Computed values

Within transition-state theory on r²SCAN+rVV10, the reaction [C5H13O2Si]* + Mo(NtBu)2(NMe2)2 → NMe2* + [C5H13O2Si]Mo(NtBu)2(NMe2)* (Mo(NtBu)2(NMe2)2 = bis(tert-butylimido)bis(dimethylamido)molybdenum) at a full inhibitor layer of trimethoxy(propyl)silane (bound by Si(nPr)(OMe)3 → SiC5H13O2* + CH2O* + ½ H2; 2.0 per nm²) on bare Mo(110) (1.54 nm² cell, gas at 10 Pa) (remark: not checked against measurements; from a constrained structure, not a true saddle; with estimated vibrations) is found to have a log10 of the prefactor of the reaction from the adsorbed state in s⁻¹ (250 °C) of 9.5.
The reaction TiBr4 → TiBr3* + Br* at a full inhibitor layer of aniline (bound by aniline → C6H6N* + ½ H2; 1.9 per nm²) on pristine Ru(0001) (1.57 nm² cell, gas at 10 Pa) was studied in transition-state theory on rev-vdW-DF2//r²SCAN+rVV10 (remark: not checked against measurements; from a constrained structure, not a true saddle; with estimated vibrations), where its log10 of the net rate per site in s⁻¹, ignoring competing reactions (250 °C) equals 4.1, its log10 of the net rate per site in s⁻¹, ignoring competing reactions (400 °C) equals 4.0 and its log10 of the net rate per site in s⁻¹, ignoring competing reactions (550 °C) equals 4.0.
The reaction Ru(acac)3 → Ru(acac)2* + acac* (Ru(acac)3 = tris(acetylacetonato)ruthenium) on pristine W(110) (1.48 nm² cell, gas at 10 Pa) was studied in transition-state theory on optB88-vdW//r²SCAN+rVV10 (remark: r2SCAN+rVV10 missed its lab check on sticking probabilities; a higher saddle may lie on the way; a lower path may exist; a structure isn't fully relaxed; crowded by its periodic images; the adsorbed molecule has a nearly broken bond; the product can fall back, so it assumes a further step that takes 1 s), where its log10 of the net rate per site in s⁻¹, ignoring competing reactions (150 °C) equals -1.0, its log10 of the net rate per site in s⁻¹, ignoring competing reactions (250 °C) equals -0.3, its log10 of the net rate per site in s⁻¹, ignoring competing reactions (350 °C) equals 0.1 and its log10 of the net rate per site in s⁻¹, ignoring competing reactions (450 °C) equals 0.4.
An inhibitor layer of 3-hexyne (bound by hexyne + H* → C6H11*) on TiN(111), with a full layer of O in the places of the next N, and H on one O in three (1.62 nm² cell) was studied in rev-vdW-DF2//r²SCAN+rVV10 (remark: r2SCAN+rVV10 missed its lab check on layers' densities and losses), where its saturation coverage (until sites run out or further molecules gain over 0.5 eV less than the first) equals 3.1 molecules per nm².
Within HSE06-D3(BJ)//r²SCAN+rVV10, the reaction C2F3O2* + H2O → CF3COOH + OH* at a full inhibitor layer of CF3COOH (bound by CF3COOH + OH* → C2O2F3* + H2O; 3.4 per nm²) on amorphous SiO2 with 4.1 OH/nm² (1.45 nm² cell) (remark: r2SCAN+rVV10 missed its lab check on layers' densities and losses; one patch of a glass that a learned potential made; the slab has a lower form) is found to have a reaction energy (from the separated reactants to the adsorbed products) of -0.43 eV, a reaction energy (from the separated reactants to the separated products) of 0.27 eV, a reaction energy (from the separated reactants to the separated products, with the surface annealed) of -0.09 eV and a desorption energy of the gaseous product of 0.70 eV.
TiI4 adsorbed on a full inhibitor layer of aniline (bound by aniline → C6H6N* + ½ H2; 5.4 per nm²) on bare Cu(111) (1.48 nm² cell) was studied in r²SCAN+rVV10 (remark: not checked against measurements), where its molecular adsorption energy (negative if bound) equals -0.47 eV.
Tetrakis(dimethylamido)hafnium adsorbed on Si0.5Ge0.5(100) with OH on each dimer's Si and H on its Ge, on alternate sides of the row (1.22 nm² cell) was studied in r²SCAN+rVV10 (remark: not checked against measurements; one random arrangement of the alloy), where its molecular adsorption energy (negative if bound) equals -1.14 eV.
The reaction O-H* + ZrCp(NMe2)3 → O-Zr(C5H5)(NMe2)2* + HNMe2 (ZrCp(NMe2)3 = (cyclopentadienyl)tris(dimethylamido)zirconium) at a full inhibitor layer of (dimethylamino)trimethylsilane (bound by SiMe3(NMe2) + H* → SiC3H9* + C2H7N; 2.5 per nm²), less one molecule per cell, on amorphous HfO2 with 6.7 OH/nm² (1.19 nm² cell, gas at 10 Pa) was studied in transition-state theory on r²SCAN+rVV10 (remark: not checked against measurements; a higher saddle may lie on the way; an unconfirmed saddle; one patch of a glass that a learned potential made; with estimated vibrations), where its Arrhenius activation energy of the reaction from the adsorbed state (250 °C) equals 0.59 eV, its log10 of the prefactor of the reaction from the adsorbed state in s⁻¹ (250 °C) equals 9.1, its log10 of the rate constant of the reaction from the adsorbed state in s⁻¹ (250 °C) equals 3.4, its log10 of the reverse rate constant in s⁻¹ (250 °C) equals 6.9 and its log10 of the reaction probability per collision (250 °C) equals -5.7.
Within transition-state theory on r²SCAN+rVV10, the reaction C8H11O3Si* + H* → C8H12O3Si at a full inhibitor layer of trimethoxy(phenyl)silane (bound by SiPh(OMe)3 + H* → SiC8H11O2* + CH4O; 1.8 per nm²) on amorphous Al2O3 with 7.2 OH per nm² (1.11 nm² cell) (remark: this method missed its lab check on layers' densities and losses; one patch of a glass that a learned potential made; the slab has a lower form) is found to have a Arrhenius activation energy of the forward reaction (250 °C) of 0.56 eV, a log10 of the prefactor of the forward reaction in s⁻¹ (250 °C) of 13.0, a log10 of the rate constant of the forward reaction in s⁻¹ (250 °C) of 7.6, a log10 of the reverse rate constant in s⁻¹ (250 °C) of 12.9, a Arrhenius activation energy of desorption of the gaseous product (250 °C) of 1.33 eV and a log10 of the prefactor of desorption of the gaseous product in s⁻¹ (250 °C) of 20.2.